Calculated properties

Within r2SCAN+rVV10, a-Si–B–C–N (16 at.% Si, 8 at.% B, 57 at.% C and 19 at.% N, mass density 2.788 g cm⁻³) (remark: a learned potential made the glass; the alloy has partly unmixed; this method failed its lab check; its conductivities tend to be low) is found to have an Allen-Feldman thermal conductivity at 600 K of 2.18 W/m·K.

a-Zn0.8Sn0.12Hf0.08O1.2 was studied in r2SCAN+rVV10 (remark: a learned potential made the glass; this method failed its lab check; its conductivities tend to be low), where its Allen-Feldman thermal conductivity at 100 K equals 0.460 W/m·K, its Allen-Feldman thermal conductivity at 150 K equals 0.592 W/m·K, its Allen-Feldman thermal conductivity at 200 K equals 0.682 W/m·K, its Allen-Feldman thermal conductivity at 250 K equals 0.743 W/m·K, its Allen-Feldman thermal conductivity at 400 K equals 0.836 W/m·K and its Allen-Feldman thermal conductivity at 500 K equals 0.863 W/m·K.

amorphous silicon aluminum oxynitride (Al/(Si+Al) = 0.42, N/(N+O) = 0.55) was studied in r2SCAN+rVV10 (remark: a learned potential made the glass; this method failed its lab check; its conductivities tend to be low), where its Allen-Feldman thermal conductivity at 100 K equals 0.498 W/m·K, its Allen-Feldman thermal conductivity at 150 K equals 0.790 W/m·K, its Allen-Feldman thermal conductivity at 200 K equals 1.01 W/m·K, its Allen-Feldman thermal conductivity at 250 K equals 1.18 W/m·K, its Allen-Feldman thermal conductivity at 400 K equals 1.46 W/m·K and its Allen-Feldman thermal conductivity at 500 K equals 1.56 W/m·K.

Within r2SCAN+rVV10, a-Ge0.31As0.28Se0.41 (remark: a learned potential made the glass; this method failed its lab check; its conductivities tend to be low) is found to have an Allen-Feldman thermal conductivity at 600 K of 0.176 W/m·K.